compound & symmetry & case & functional & WF [eV] \\
\hline
AuCaH & Cmcm, orthorhombic & (041) surface & r2SCAN meta-GGA & 3.6 \\
Al2Ni3Si3 & P4/nmm, tetragonal & (203) surface, spin-restricted & r2SCAN meta-GGA & 4.8 \\